First-principles data

Calculations on tetragonal CsN3 with DFT-r2SCAN yield a vibrational free energy at 50 K of 84 meV per atom, a vibrational free energy at 100 K of 78 meV per atom, a vibrational free energy at 200 K of 56 meV per atom, a vibrational free energy at 298 K of 26 meV per atom, a vibrational free energy at 600 K of -101 meV per atom and a vibrational free energy at 1000 K of -321 meV per atom.

With DFT-r2SCAN, we obtain for β-TaON (space group #14) a vibrational free energy at 50 K of 78 meV per atom, a vibrational free energy at 100 K of 77 meV per atom, a vibrational free energy at 200 K of 69 meV per atom, a vibrational free energy at 298 K of 56 meV per atom, a vibrational free energy at 600 K of -20 meV per atom and a vibrational free energy at 1000 K of -174 meV per atom.

With r2SCAN+rVV10, we obtain for NH4F·NH3 (space group Pca21) a vibrational free energy at 50 K of 247 meV per atom, a vibrational free energy at 100 K of 246 meV per atom, a vibrational free energy at 200 K of 240 meV per atom, a vibrational free energy at 298 K of 231 meV per atom, a vibrational free energy at 600 K of 182 meV per atom and a vibrational free energy at 1000 K of 83 meV per atom.

Calculations on BaMo(BO3)2 (space group P-1) with r2SCAN+U yield a vibrational free energy at 50 K of 93 meV per atom, a vibrational free energy at 100 K of 91 meV per atom, a vibrational free energy at 200 K of 81 meV per atom, a vibrational free energy at 298 K of 65 meV per atom, a vibrational free energy at 600 K of -15 meV per atom and a vibrational free energy at 1000 K of -172 meV per atom.

With DFT-r2SCAN, we obtain for monoclinic AgMg3(CO3)4 (space group #5) a vibrational free energy at 50 K of 106 meV per atom, a vibrational free energy at 100 K of 105 meV per atom, a vibrational free energy at 200 K of 98 meV per atom, a vibrational free energy at 298 K of 85 meV per atom, a vibrational free energy at 600 K of 16 meV per atom and a vibrational free energy at 1000 K of -125 meV per atom.

With r2SCAN+rVV10, we obtain for monoclinic CuGeS3 (space group #11) a vibrational free energy at 50 K of 40 meV per atom, a vibrational free energy at 100 K of 37 meV per atom, a vibrational free energy at 200 K of 20 meV per atom, a vibrational free energy at 298 K of -6 meV per atom, a vibrational free energy at 600 K of -128 meV per atom and a vibrational free energy at 1000 K of -348 meV per atom.

Calculations on orthorhombic NiIr2 (space group #71) with DFT-r2SCAN yield a vibrational free energy at 50 K of 30 meV per atom, a vibrational free energy at 100 K of 27 meV per atom, a vibrational free energy at 200 K of 9 meV per atom, a vibrational free energy at 298 K of -20 meV per atom, a vibrational free energy at 600 K of -151 meV per atom and a vibrational free energy at 1000 K of -385 meV per atom.

Calculations on rhombohedral AgBiP2Se6 (space group #148) with r2SCAN+rVV10 yield a vibrational free energy at 50 K of 29 meV per atom, a vibrational free energy at 100 K of 22 meV per atom, a vibrational free energy at 200 K of -4 meV per atom, a vibrational free energy at 298 K of -41 meV per atom, a vibrational free energy at 600 K of -195 meV per atom and a vibrational free energy at 1000 K of -459 meV per atom.

With DFT-r2SCAN, we obtain for orthorhombic Ag2S (space group #63) a vibrational free energy at 50 K of 20 meV per atom, a vibrational free energy at 100 K of 10 meV per atom, a vibrational free energy at 200 K of -23 meV per atom, a vibrational free energy at 298 K of -68 meV per atom, a vibrational free energy at 600 K of -247 meV per atom and a vibrational free energy at 1000 K of -546 meV per atom.

Calculations on NASICON-type BaTi4(PO4)6 with DFT-r2SCAN yield a vibrational free energy at 50 K of 92 meV per atom, a vibrational free energy at 100 K of 91 meV per atom, a vibrational free energy at 200 K of 83 meV per atom, a vibrational free energy at 298 K of 70 meV per atom, a vibrational free energy at 600 K of -2 meV per atom and a vibrational free energy at 1000 K of -150 meV per atom.

With DFT-r2SCAN, we obtain for Bi2MgZrO6 (space group R3) a vibrational free energy at 50 K of 55 meV per atom, a vibrational free energy at 100 K of 53 meV per atom, a vibrational free energy at 200 K of 41 meV per atom, a vibrational free energy at 298 K of 20 meV per atom, a vibrational free energy at 600 K of -81 meV per atom and a vibrational free energy at 1000 K of -271 meV per atom.

With r2SCAN+U, we obtain for rhombohedral VMoF6 (space group #148) a vibrational free energy at 50 K of 55 meV per atom, a vibrational free energy at 100 K of 54 meV per atom, a vibrational free energy at 200 K of 43 meV per atom, a vibrational free energy at 298 K of 24 meV per atom, a vibrational free energy at 600 K of -73 meV per atom and a vibrational free energy at 1000 K of -258 meV per atom.

With DFT-r2SCAN, we obtain for orthorhombic TbCu(SO4)(OH)3 (space group #62) a vibrational free energy at 50 K of 134 meV per atom, a vibrational free energy at 100 K of 133 meV per atom, a vibrational free energy at 200 K of 125 meV per atom, a vibrational free energy at 298 K of 111 meV per atom, a vibrational free energy at 600 K of 39 meV per atom and a vibrational free energy at 1000 K of -103 meV per atom.

Calculations on NiZrF6 (space group R-3) with r2SCAN+U yield a vibrational free energy at 50 K of 51 meV per atom, a vibrational free energy at 100 K of 49 meV per atom, a vibrational free energy at 200 K of 36 meV per atom, a vibrational free energy at 298 K of 15 meV per atom, a vibrational free energy at 600 K of -90 meV per atom and a vibrational free energy at 1000 K of -286 meV per atom.

With DFT-r2SCAN, we obtain for monoclinic ordered Hf0.5Ti0.5O2 (space group #13) a vibrational free energy at 50 K of 72 meV per atom, a vibrational free energy at 100 K of 71 meV per atom, a vibrational free energy at 200 K of 64 meV per atom, a vibrational free energy at 298 K of 49 meV per atom, a vibrational free energy at 600 K of -29 meV per atom and a vibrational free energy at 1000 K of -188 meV per atom.

With DFT-r2SCAN, we obtain for KCaBe2(BO3)2F (space group P-31c) a vibrational free energy at 50 K of 99 meV per atom, a vibrational free energy at 100 K of 98 meV per atom, a vibrational free energy at 200 K of 92 meV per atom, a vibrational free energy at 298 K of 79 meV per atom, a vibrational free energy at 600 K of 11 meV per atom and a vibrational free energy at 1000 K of -129 meV per atom.

Calculations on Na3AsS3 (space group P213) with DFT-r2SCAN yield a vibrational free energy at 50 K of 31 meV per atom, a vibrational free energy at 100 K of 27 meV per atom, a vibrational free energy at 200 K of 7 meV per atom, a vibrational free energy at 298 K of -24 meV per atom, a vibrational free energy at 600 K of -160 meV per atom and a vibrational free energy at 1000 K of -400 meV per atom.

With DFT-r2SCAN, we obtain for La4Ge3S12 (space group R3c) a vibrational free energy at 50 K of 37 meV per atom, a vibrational free energy at 100 K of 33 meV per atom, a vibrational free energy at 200 K of 15 meV per atom, a vibrational free energy at 298 K of -14 meV per atom, a vibrational free energy at 600 K of -142 meV per atom and a vibrational free energy at 1000 K of -371 meV per atom.

With DFT-r2SCAN, we obtain for monoclinic Cu2CdGeTe2S2 (space group #5) a vibrational free energy at 50 K of 28 meV per atom, a vibrational free energy at 100 K of 23 meV per atom, a vibrational free energy at 200 K of 0.0 meV per atom, a vibrational free energy at 298 K of -34 meV per atom, a vibrational free energy at 600 K of -181 meV per atom and a vibrational free energy at 1000 K of -435 meV per atom.

With DFT-r2SCAN, we obtain for monoclinic Ba2WO3F4 (space group #9) a vibrational free energy at 50 K of 51 meV per atom, a vibrational free energy at 100 K of 48 meV per atom, a vibrational free energy at 200 K of 33 meV per atom, a vibrational free energy at 298 K of 8 meV per atom, a vibrational free energy at 600 K of -105 meV per atom and a vibrational free energy at 1000 K of -312 meV per atom.

With DFT-r2SCAN, we obtain for BaCaSn (space group P4/nmm) a vibrational free energy at 50 K of 18 meV per atom, a vibrational free energy at 100 K of 10 meV per atom, a vibrational free energy at 200 K of -20 meV per atom, a vibrational free energy at 298 K of -63 meV per atom, a vibrational free energy at 600 K of -236 meV per atom and a vibrational free energy at 1000 K of -526 meV per atom.

With DFT-r2SCAN, we obtain for β-Al2TiO5 (space group Cmcm) a vibrational free energy at 50 K of 85 meV per atom, a vibrational free energy at 100 K of 84 meV per atom, a vibrational free energy at 200 K of 80 meV per atom, a vibrational free energy at 298 K of 70 meV per atom, a vibrational free energy at 600 K of 6 meV per atom and a vibrational free energy at 1000 K of -132 meV per atom.

With DFT-r2SCAN, we obtain for SrSnS3 (space group Pnma) a vibrational free energy at 50 K of 34 meV per atom, a vibrational free energy at 100 K of 30 meV per atom, a vibrational free energy at 200 K of 12 meV per atom, a vibrational free energy at 298 K of -16 meV per atom, a vibrational free energy at 600 K of -145 meV per atom and a vibrational free energy at 1000 K of -375 meV per atom.

Calculations on In2AlSb3 (space group I-4m2) with r2SCAN+rVV10 yield a vibrational free energy at 50 K of 25 meV per atom, a vibrational free energy at 100 K of 19 meV per atom, a vibrational free energy at 200 K of -6 meV per atom, a vibrational free energy at 298 K of -42 meV per atom, a vibrational free energy at 600 K of -196 meV per atom and a vibrational free energy at 1000 K of -460 meV per atom.